LC-ωPBE-D3(BJ)/SMD//B3LYP-D4 run on Si–N bond scission by NH₄⁺/HF₂⁻ in water for the Si(NH₂)₂(OH)-N(SiH₃)₂ cluster model of silicon nitride, 3 additional explicit water molecules, 1 M preassociated etchant, associative pathway (remark: this method missed its lab check; the change with temperature is unreliable; probably overstates the barrier, as another protonated group would leave first; another path, with a much lower barrier, may be taken instead; ωB97M-V's Si-N barriers are far below those from measured etch rates) finished: log10 of the Eyring rate per bond in s⁻¹ (80 °C, 1 mol/L of preassociated etchant) = 0.8
DFT (r2SCAN) run on rutile tin dioxide, pair made of an oxygen vacancy defect and substitutional nitrogen on the oxygen site, charge +1, Cs but nearly C2v symmetry, local vibrational mode: the only one (remark: its lab check passed, but had no case like this) finished: harmonic wavenumber = 830 cm-1, harmonic wavenumber (¹⁵N in place of ¹⁴N at the defect's N) = 805 cm-1
transition-state theory with Eckart tunneling on CCSD(T)//ωB97X-D3(BJ) run on Al(C₂H₅)₃ + HBr → Al(C₂H₅)₂Br + C₂H₆ (gas-phase protonolysis) (remark: the same calculation in ωB97M-V missed its lab check on rates; overstated, as the saddle lies below the reactants; its basis overbinds saddles with such heavy atoms, so the barrier is probably too low) finished: log10 of the rate constant in cm³ molecule⁻¹ s⁻¹ (100 °C, high-pressure limit) = -12.9, log10 of the rate constant in cm³ molecule⁻¹ s⁻¹ (200 °C, high-pressure limit) = -13.0, log10 of the rate constant in cm³ molecule⁻¹ s⁻¹ (300 °C, high-pressure limit) = -13.0, log10 of the rate constant in cm³ molecule⁻¹ s⁻¹ (400 °C, high-pressure limit) = -13.0
DD-r2SCAN run on BN (space group F-43m), Be on B's site next to Mg on B's site, in its lowest form at each charge (remark: the pair may not be bound; not checked against measurements) finished: lowest principal value of the elastic dipole (positive if it expands the crystal) (charge -2, Fermi level at the valence band top) = 30.1 eV, middle principal value of the elastic dipole (positive if it expands the crystal) (charge -2, Fermi level at the valence band top) = 35.0 eV, highest principal value of the elastic dipole (positive if it expands the crystal) (charge -2, Fermi level at the valence band top) = 36.6 eV
DFT (r2SCAN) run on Ru at the Σ3 (112) symmetric tilt boundary with a [11̄0] tilt axis in fcc rhodium, 1.41 solutes per nm² of boundary (remark: this method missed its lab check; the solute's site lies off the boundary plane) finished: segregation energy from its most stable site in bulk Rh (negative if bound) (most stable site) = -0.02 eV
HSE06 on r2SCAN geometries run on amorphous In-Ga oxide (In:Ga = 1:5), Ga atom (bonded to 5 O at 1.83 to 2.05 Å), defect-free, quenched sample 7 (remark: such values missed their lab check; a learned potential made the glass) finished: quadrupole coupling C_Q of ⁷¹Ga = 20.8 MHz
hybrid DFT (HSE06) run on interstitial H near the interface of HfO2 on In-terminated InP(001), 4.3 Å into the amorphous HfO2 from interface 1, the upper cation-terminated (001) face of InP against HfO2, bonded to 1 O at charge +1, bonded to 3 Hf at charge -1, Fermi level at the VBM of InP, against H2 molecules (remark: one site in one model; includes a wider rearrangement of the stack; not checked against measurements) finished: formation energy (charge +1) = -1.65 eV
ωB97M-V/SMD//B3LYP-D4 run on fourth transition state in the aqueous cleavage of the Si-N bond of Si(NH2)2-NH in the ring Si(NH2)2NH(SiH2NH) (a cluster model of silicon nitride) by water (helped by H3PO4), 3 further explicit waters, etchant at 1 mol/L, associative path; at this point: H transfer finished: Si-N Wiberg bond order (bond to the leaving group) = 0.81, intrinsic atomic orbital charge on the central Si = 1.75 e, intrinsic atomic orbital charge on the leaving N = -1.18 e
r2SCAN+rVV10 run on 6-coordinate surface site on α-AlF₃(011̄2), reaction Al(OiPr)* + 2 F* → Al vacancy + AlF2(OiPr)(g) at a top Al atom (originally bonded to 6 F), surface unit cell of 1.92 nm² (remark: not checked against measurements) finished: desorption energy of the etch product = 6.32 eV
rev-vdW-DF2 run on CH₃ adsorbed on Si-terminated CoSi₂(111) precovered with 0.7 iPr-dad per nm², 1.49 nm² cell, iPr-dad: 1,4-diisopropyl-1,4-diazabutadiene finished: net Bader charge on the adsorbate = -0.62 e, work function change on adsorption = -0.08 eV, highest harmonic wavenumber of the adsorbate = 3013 cm-1
r2SCAN+rVV10 run on amorphous SiO₂ with 4.1 OH/nm², band of the rock of CH3 bonded to C (mixed with the C-C stretch of CH3 bonded to C; 2 modes per cell) at the reacting site before the step O-H* + O-Ru(EtCp)* → (O)2Ru* + EtCpH (earlier: Ru(EtCp)(dmpd) binds at O-H and loses dmpd as Hdmpd; dmpd = 2,4-dimethylpentadienyl), 1.5 nm² supercell (remark: such values missed their lab check in r2SCAN+rVV10; one small patch, and a learned potential made the glass) finished: harmonic wavenumber of the band's lowest mode = 1076 cm-1, harmonic wavenumber of the band's highest mode = 1090 cm-1
LC-ωPBE-D3(BJ)/SMD//B3LYP-D4 with no outer waters run on the aqueous conversion of [Te(HO2)2(OH)2(H2O)] (distorted square pyramidal, singlet, ligand bound by 2 O, protonated at O ×2) to [Te(HO2)2(OH)2] (seesaw, singlet, ligand bound by 2 O, protonated at O ×2), balanced by liquid water; ligand, in any protonation state: peroxide (remark: not checked against measurements) finished: standard Gibbs energy change at 25 °C = -9.5 kJ/mol
r2SCAN ΔSCF on HSE06 geometries run on a-HfO₂/a-SiO₂ stack, Si atom (bonded to 1 H at 1.45 Å and 3 O at 1.63 to 1.64 Å; bonded to the added H; 0.6 Å into the amorphous SiO2 from the interface) at interstitial H (charge -1; 1.5 Å into the amorphous SiO2 from the interface) in a stack (remark: atoms' shifts narrowly missed their lab check; one small model of the interface; the frozen core made Si's shifts 12% too large in test molecules) finished: core-level Si 2p binding-energy shift (relative to the mean line inside the amorphous SiO2 without the defect) = -1.67 eV
PBEsol on HSE06 geometries run on zinc blende Si₀.₅Ge₀.₅, substitutional iron on the silicon site, ordered alloy, -1 charge state, S = 5/2, approximately Td symmetry (remark: the ground state is unsure) finished: net spin on all the Fe atoms = 3.48 electrons, net spin on all the Ge atoms = 0.86 electrons, net spin on all the Si atoms = 0.66 electrons
DFT (r2SCAN) run on Zn at an W site in a-W₃₉Si₂₃N₃₈, mean of the per-site values (remark: a learned potential made the glass) finished: Bader charge of Zn = 0.49 e, Bader volume of Zn = 12.3 Å³, magnetic moment of Zn = 0 μB, distance from Zn to its nearest atom = 2.12 Å
hybrid DFT (HSE06) run on zinc-blende GaAs (space group F-43m), Mg on Ga's site next to a vacancy of As, in its lowest form at each charge (remark: the spin is unsure; a charge isn't stable at this strain) finished: transition level above the valence band top at a hydrostatic volume change of +1.5% (-1/-2) = 1.089 eV, transition level above the valence band top at +2% biaxial strain in the (001) plane in the most favourable orientation (-1/-2) = 0.902 eV, transition level above the valence band top at +1% strain under uniaxial stress along [110] in the most favourable orientation (-1/-2) = 1.025 eV
DD-PBE0 on HSE06 geometries run on monoclinic hafnium oxide, pair made of substitutional tin on the hafnium site and substitutional silicon on the hafnium site, charge -1, spin 1/2, about C1 symmetry, nucleus: Si with 4 O at 1.65 to 1.72 Å, part of the defect, 3.92 Å from the atom with the most spin (remark: this charge is never the stable one) finished: net spin on the atom (in its Voronoi cell) = 0.008 electrons
DFT (LDA) run on t-phase Hf₀.₅Zr₀.₅O₂ (P42/nmc) doped with 3.12% Sc (cation-site basis) and 1.56% F (anion-site basis), zero external stress, random alloy modelled by one Zr₁₆Hf₁₅ScO₆₃F SQS (remark: the same calculation in r2SCAN+rVV10 missed its lab check; functionals disagree widely) finished: mean static permittivity (at fixed strain) = 47.6, lowest principal static permittivity (at fixed strain) = 19.4, middle principal static permittivity (at fixed strain) = 58.8, highest principal static permittivity (at fixed strain) = 64.7
hybrid DFT (HSE06) run on cadmium telluride, substitutional arsenic on the tellurium site (remark: a further charge may be stable; not checked against measurements) finished: highest stable charge = 0.00 e, lowest stable charge = -1 e
HSE06 (partly with r2SCAN force constants) + T-matrix run on indium phosphide, substitutional gallium on the indium site, charge-neutral (remark: not checked against measurements) finished: lowest resonant phonon-scattering frequency (sharp or broad, from the scattering phase shifts) = 3.0 THz
DFT (PBEsol) run on isolated W adatom on Mo(110) whose top layer contains Ge at a fraction of 1/4 (remark: not checked against measurements; the added element's arrangement is assumed) finished: hopping diffusion barrier in the easiest direction = 1.057 eV, barrier for exchange with a surface atom = 0.374 eV
rev-vdW-DF2 run on OH/NH-terminated β-Si₃N₄(0001) (6.0 and 6.0 nm⁻², respectively), ordered monolayer of the aminosilane C11H19NSi (O-H* + R-SiMe2(NMe2) → O-SiMe2R* + HNMe2, R = benzyl), molecular coverage 2 nm⁻², 1 per periodic cell finished: mean number of bonds to the surface = 1 per molecule, bond length from the molecule's Si to the surface's O = 1.68 Å
hybrid DFT (HSE06) run on C interstitial near the nitrided SiO₂/4H-SiC interface on the polar (0001) and (000-1) faces, 5.6 Å into the amorphous SiO2 from interface 1, the Si face, (0001), of 4H-SiC against nitrided SiO2, bonded to 1 O + 1 Si at charge +2, bonded to 1 O + 2 Si at charge -1 (remark: one site in one model; one charge is only metastable; includes a wider rearrangement of the stack; not converged with the cell's size; this method missed its lab check) finished: transition level above valence band of 4H-SiC (+2/+1) = -0.41 eV, transition level below conduction band of 4H-SiC (+2/+1) = 3.55 eV, transition level above valence band of amorphous SiO2 (+2/+1) = 2.10 eV, transition level below conduction band of amorphous SiO2 (+2/+1) = 5.37 eV
ωB97M-V//ωB97X-D3(BJ) run on encounter complex in the gas-phase protolytic reaction of ScCl₃ with HBr yielding ScBrCl₂ and HCl, in the singlet electronic state (remark: not checked against measurements) finished: enthalpy at 298 K relative to the separated reactants = -55.4 kJ/mol
DFT (r2SCAN) run on copper (space group Fm3̄m, #225), bromine interstitial, additional low-lying site, Br in 7-fold Cu coordination, offset by 1.57 Å from the nearest unrelaxed Cu position (remark: not checked against measurements; the small cell strains the interstitial, raising its energy) finished: relative energy (above r2SCAN's most stable site, which has Br next to 6 Cu, host Cu displaced off the lattice sites; without zero-point energy) = 0.07 eV
harmonic transition-state theory on optB88-vdW//rev-vdW-DF2 run on the reaction N2H4* + CH3O* → CH3OH* + NH2NH* on Hf/N-terminated HfN(100) (remark: the same calculation in rev-vdW-DF2 missed its lab check on barriers; a lower minimum lies just before the saddle) finished: log10 of the forward rate constant in s⁻¹ (200 °C, per site at unit coverages) = 5.4, log10 of the forward rate constant in s⁻¹ (300 °C, per site at unit coverages) = 6.6, log10 of the forward rate constant in s⁻¹ (400 °C, per site at unit coverages) = 7.4
r2SCAN+rVV10//rev-vdW-DF2 run on CH₃O* → CH₃* + O* on the Al-terminated NiAl(100) surface (remark: the same calculation in rev-vdW-DF2 missed its lab check) finished: activation barrier from the adsorbed reactant = 1.55 eV
binary-encounter-Bethe (BEB) theory on G0W0 levels//ωB97X-D3(BJ) run on gaseous NbBr2, name: niobium dibromide (remark: not checked against measurements) finished: peak total electron-impact ionization cross section = 14.3 Å², electron energy at the peak of the ionization cross section = 60 eV
ωB97X-D3(BJ) run on gas-phase protonolysis TS for Ga(C₂H₅)₂(NH₂) + NH₃ → Ga(C₂H₅)(NH₂)₂ + C₂H₆, S = 0 pathway finished: H-C distance (forming bond) = 1.44 Å, H-C Mayer bond order (forming bond) = 0.43
r2SCAN ΔSCF on r2SCAN+rVV10 geometries run on beta-Ga₂O₃ (010) (clean surface), N atom (in C6H18HfN3; bonded to 2 C and Hf, and to Ga of the surface; one of 2 alike) of the adsorbed product of the step Hf(NMe2)4 → Hf(NMe2)3* + NMe2*, θ = 0.73 nm⁻² (remark: not checked against measurements; the surface is metastable, as it has a lower form; the product may have lower forms) finished: core-level N 1s binding-energy shift (relative to N bonded to 2 C and Hf in gaseous Hf(NMe2)4) = 1.69 eV, initial-state part of the N 1s shift (relative to N bonded to 2 C and Hf in gaseous Hf(NMe2)4) = 2.74 eV, final-state (screening) part of the N 1s shift (relative to N bonded to 2 C and Hf in gaseous Hf(NMe2)4) = -1.05 eV
r2SCAN ΔSCF on HSE06 geometries run on HfO₂/SiO₂ gate stack on Si(001), O atom (bonded to 2 Si at 1.60 to 1.68 Å with an angle of 146°; 2.5 Å from the defect's centre; at the Si/SiO2 interface at the channel's upper face) at interstitial H (charge +1; 0.9 Å into the Si from the Si/SiO2 interface at the channel's upper face) in a stack (remark: atoms' shifts narrowly missed their lab check; one small model of the interface) finished: core-level O 1s binding-energy shift (relative to the same atom without the defect) = 0.94 eV
ωB97X-D3(BJ) run on the reactant complex of the gas-phase ligand exchange SiH2(CH3)(N(CH3)2) + BH3 → SiH3N(CH3)2 + BH2CH3, singlet finished: entropy at 298 K and 1 bar relative to the separated reactants = -166.1 J/(mol K), N-B distance (additional bond between the two reactants) = 1.64 Å, N-B Mayer bond order (additional bond between the two reactants) = 0.69, total Hirshfeld charge on the first reactant's atoms = 0.38 e